1. water interstitial (H2O or 2 OH) in a-InGaZnO4 (low density, 5.53 g cm⁻³), Fermi level at the conduction band minimum, against water vapour: HSE (remark: a learned potential made the glass; not checked against measurements, and a related check on crystals missed; without dispersion) standard deviation over sites beside voids of the formation energy (charge 0, as two hydroxyls) 0.28 eV, standard deviation over sites beside voids of the formation energy (charge 0, as a whole molecule) 0.19 eV